SG4 gives the (100) surface of Pt5Ag4 (space group I4/mmm) (8.5 Å film) a work function of 4.68 eV.

HSE06 gives the (001) surface of TiTaSn (space group I4/mmm) (14.6 Å film) a work function of 4.07 eV.

PBEsol predicts that BaAuAgGe$_{2}$(100) surface (space group I$\bar{4}$m2) (4.6 Å film) has a work function of 3.36 eV.

mBEEF predicts that a two-dimensional crystal of OsTlOCl$_{4}$ (space group C2/m) (2 layers) (remark: doubtful) has a work function of 6.96 eV.

HSE06 gives Y$_{5}$AuSe$_{4}$(100) surface (space group I4/m) (13.6 Å film) a work function of 2.74 eV.

rMS-RPBEl gives BaLaTe$_{2}$(11$\bar{2}$0) surface (space group R$\bar{3}$m) (4.6 Å film) a work function of 2.20 eV.

HSE06 gives the (110) surface of Zr2FeIn (space group P4/mmm) (8.9 Å film) (remark: doubtful) a work function of 4.01 eV.

HISS gives TiIr$_{2}$RhAl$_{4}$(11$\bar{2}$0) surface (space group R$\bar{3}$m) (8.5 Å film) (remark: not the ground state; doubtful) a work function of 4.69 eV.

r²SCAN+rVV10 gives the (001) surface of ZrNi4P2 (space group P42/mnm) (7.1 Å film) a work function of 4.59 eV.

PBEsol predicts that the (100) surface of Sc4SbTe3 (space group I4/mmm) (8.7 Å film) has a work function of 3.37 eV.

PBEsol predicts that CaAuGa(100) surface (space group Imm2) (6.7 Å film) has a work function of 3.84 eV.

r2SCAN predicts that the (110) surface of MnFe2CoNi2 (space group P4/mmm) (5.2 Å film) has a work function of 4.64 eV.

r²SCAN+SOC gives the (010) surface of Ti3MoSi4 (space group Cmc21) (9.9 Å film) a work function of 4.23 eV.

r2SCAN gives the (11-20) surface of InSnSb (space group P3m1) (8.6 Å film) a work function of 4.26 eV.

optB88-vdW gives the (100) surface of Mg2PtPd3 (space group Cmmm) (8.0 Å film) a work function of 4.54 eV.

optB86b-vdW predicts that VPd(001) surface (space group P4/nmm) (11.9 Å film) has a work function of 5.08 eV.

r2SCAN gives the (111) surface of Pd6BBi2 (space group Fm-3m) (14.5 Å film) a work function of 4.53 eV.

optB88-vdW predicts that PtTe(101) surface (space group P4$_{2}$/mmc) (13.6 Å film) has a work function of 4.95 eV.

PBEsol predicts that a (100) film of PdPb2 (about 14 Å thick, with In for the outermost Pb) has a work function of 4.03 eV.

HSE06 gives Sc$_{3}$As$_{2}$S(010) surface (space group Immm) (8.0 Å film) a work function of 3.30 eV.

r2SCAN gives the (001) surface of Sr2Pd2In3 (space group C2/m) (13.9 Å film) a work function of 3.73 eV.

PBEsol predicts that the (010) surface of Y6CSe3S2 (space group C2/m) (5.8 Å film) has a work function of 2.86 eV.

AM05 predicts that the (101) surface of Ta2Ru (space group P4/mmm) (12.1 Å film) has a work function of 3.67 eV.

r²SCAN+rVV10 gives a two-dimensional crystal of SnGeSe$_{3}$ (space group P$\bar{3}$1m) (2 layers) a work function of 5.16 eV.

N12 gives Ba$_{2}$Sr$_{8}$Mg(110) surface (space group C2/m) (18.2 Å film) a work function of 2.20 eV.

r2SCAN predicts that MoCr(111) surface (space group Fd$\bar{3}$m) (13.8 Å film) has a work function of 4.27 eV.

HSE12s gives TaNi$_{4}$Al$_{5}$(110) surface (space group P4/mmm) (4.0 Å film) a work function of 4.59 eV.

r²SCAN+rVV10 predicts that a two-dimensional crystal of Ge$_{3}$Te$_{4}$ (space group R$\bar{3}$m) (2 layers) has a work function of 4.89 eV.

HSE06 predicts that the (0001) surface of hcp Ba (space group P63/mmc) (7.1 Å film) (remark: doubtful) has a work function of 2.24 eV. When Ba (Im-3m) is measured, the work function is 2.51 eV (average of reported values).

r²SCAN+D3(BJ)-ATM gives the V$_{S}^{0}$ defect (site 3 of 5) in a sheet of Hf$_{2}$TiS$_{5}$Se (27-atom cell) a work function of 5.17 eV.

PBEsol predicts that Zr$_{4}$AuGe(101) surface (space group P4/mcc) (4.2 Å film) has a work function of 3.86 eV.

HSE06 gives a slab model of the (11$\bar{2}$0) surface of Mo$_{2}$C (about 10 Å thick, with Ti for the outermost Mo) (remark: doubtful) a work function of 3.04 eV.